First-principles data

Crystal & Space group & System & Theory & Remark & Result \\
\hline
gaseous BMe(OMe)2 & - & - & PBE0-D3(BJ) & - & R(B-C), central atom-ligand 1.570 angstrom; R(B-O), central atom-ligand 1.360 angstrom; IAO charge on the central B 0.58 e; Bader charge of the central B atom 2.24 e \\
tricarbonyl(1,3-cyclohexadiene)ruthenium adsorbed on amorphous Si3N4 with 4.3 NH2 and 4.3 NH per nm² & - & not dissociated, surface concentration 0.86E14 cm-2 & rev-vdW-DF2//r2SCAN+rVV10 & not checked against measurements; one small patch, and a learned potential made the glass; the surface is metastable, as it has a lower form & E$_{ads}$ (negative for stable adsorption) -0.69 eV \\
monoclinic HfO2 & P21/c & vacancy of O next to a vacancy of O, charge +1, spin 1/2, on the O site with 4 Hf at a mean 2.20 Å and the O site with 3 Hf at a mean 2.08 Å, about C1 symmetry, nucleus: Hf with 6 O at 2.03 to 2.23 Å, 5.19 Å from the atom with the most spin & HSE06 & hardly checked against measurements for such a metal; the orbital term is left out, and may be large; the isotropic part lacks core polarization & ¹⁷⁷Hf principal hyperfine coupling constant (smallest in magnitude) 10.3 MHz; ¹⁷⁷Hf HFC principal value A$_{ii}$ (second largest in magnitude) 10.7 MHz; principal component of A(¹⁷⁷Hf) with the largest absolute value 15.8 MHz \\
methylated amorphous SiO$_{2}$ as a model for SiOCH, with 2.8 Si–CH$_{3}$ nm⁻² and 1.4 OH nm⁻² & - & reaction [C6H14Si]H* + RuO4 → [C6H14Si]ORuO2(OH)* at a full inhibitor layer of butyl(dimethylamino)dimethylsilane (bound by SiMe2(nBu)(NMe2) + H* → SiC6H15* + C2H7N; 0.7 per nm²), A = 1.45 nm² per cell & optB88-vdW//r2SCAN+rVV10 & not checked against measurements; one patch of a glass that a learned potential made; the slab may have a lower form & apparent activation energy relative to the separated reactants 0.53 eV; energy barrier with respect to the adsorbed state 1.09 eV; ΔE$_{rxn}$ (separated reactants → adsorbed products) -1.13 eV \\